With PBEsol, we obtain for Cd3Mg2Te5 in R3m (+0.8% biaxial strain in the (0001) plane) an effective mass of electrons of 0.10 m_e.